Computed values

At the DFT-HSE06 level, the (001) surface of BaSn2Te3 (space group C2/c) (8.7 Å film) shows a calculated smallest direct gap of 1.529 eV.